Computed values

A surface Ru atom (bonded to 9 Ru, and to N of the adsorbate; 1.1 Å below the adsorbate-free surface's top heavy atom) beside reacted SiH2(NMe2)2 (split into C4H12N2Si (on O and Ru) and 2 × H (on Ru)) on Ru(0001), with a quarter layer of O in hcp hollows (2×2) (coverage 0.99 per nm²) was studied in RPBE ΔSCF on r2SCAN+rVV10 geometries (remark: its lab check passed, but had no case like this; other products may be lower), where its core-level Ru 3d5/2 binding energy (from the Fermi level, calibrated to one measured line) equals 279.94 eV and its core-level Ru 3d5/2 binding-energy shift (relative to the substrate's own line) equals -0.06 eV.